First-principles data

scalar-relativistic r²SCAN run on isolated neutral Lu–Ta atom pair, pair energy minus the sum of the isolated-atom energies, lowest state found (remark: not checked against measurements; lacks spin-orbit coupling, which matters here) finished: interaction energy (1.8 Å apart) = 3.560 eV, interaction energy (2 Å apart) = -0.052 eV, interaction energy (2.2 Å apart) = -1.326 eV
scalar-relativistic Hartree-Fock run on isolated neutral Os–Hg atom pair, pair energy minus the sum of the isolated-atom energies, lowest state found (remark: not checked against measurements; lacks spin-orbit coupling, which matters here) finished: interaction energy (1.2 Å apart) = 141.7 eV, interaction energy (1.3 Å apart) = 94.48 eV, interaction energy (1.4 Å apart) = 64.15 eV, interaction energy (1.5 Å apart) = 44.16 eV, interaction energy (1.6 Å apart) = 30.84 eV, interaction energy (1.8 Å apart) = 14.44 eV
scalar-relativistic Hartree-Fock run on isolated neutral Hf–Tl atom pair, pair energy minus the sum of the isolated-atom energies, lowest state found (remark: not checked against measurements; lacks spin-orbit coupling, which matters here) finished: interaction energy (1.2 Å apart) = 137.9 eV, interaction energy (1.3 Å apart) = 92.03 eV, interaction energy (1.4 Å apart) = 62.39 eV, interaction energy (1.5 Å apart) = 42.86 eV, interaction energy (1.6 Å apart) = 29.77 eV, interaction energy (1.8 Å apart) = 14.53 eV